a model fitted to full electron-phonon transport (PBEsol, on bands fitted to HSE06's) run on Si2BP (space group I-42d) finished: n-type PF_max (averaged over directions, model fitted to full electron-phonon matrix elements) = 51 μW/(cm K²)
a model fitted to full electron-phonon transport (PBEsol, on bands fitted to HSE06's) run on 1T-stannic selenide finished: n-type PF_max (averaged over directions, model fitted to full electron-phonon matrix elements) = 14 μW/(cm K²)
a model fitted to full electron-phonon transport (PBEsol, on bands fitted to HSE06's) run on Ag3GeF7 (space group Cm) finished: n-type PF_max (averaged over directions, model fitted to full electron-phonon matrix elements) = 1.3 μW/(cm K²)
a model fitted to full electron-phonon transport (PBEsol, on bands fitted to HSE06's, with spin-orbit coupling) run on RbRhTe2 (space group P-3m1) finished: n-type PF_max (averaged over directions, model fitted to full electron-phonon matrix elements) = 73 μW/(cm K²)
a model fitted to full electron-phonon transport (PBEsol, on bands fitted to HSE06's) run on zinc blende aluminium arsenide (space group F-43m), carriers: electrons (remark: not converged) finished: n-type PF_max (averaged over directions, model fitted to full electron-phonon matrix elements) = 34 μW/(cm K²)
a model fitted to full electron-phonon transport (PBEsol, on bands fitted to HSE06's, with spin-orbit coupling) run on Cd2InAsS2 (space group Imm2), carriers: electrons finished: n-type PF_max (averaged over directions, model fitted to full electron-phonon matrix elements) = 7.0 μW/(cm K²)
a model fitted to full electron-phonon transport (PBEsol, on bands fitted to HSE06's) run on 1T-germanium disulphide, carriers: electrons (remark: not converged) finished: n-type PF_max (averaged over directions, model fitted to full electron-phonon matrix elements) = 19 μW/(cm K²)
a model fitted to full electron-phonon transport (PBEsol, on bands fitted to HSE06's) run on TmBiO3 (space group R-3), carriers: electrons finished: n-type PF_max (averaged over directions, model fitted to full electron-phonon matrix elements) = 3.0 μW/(cm K²)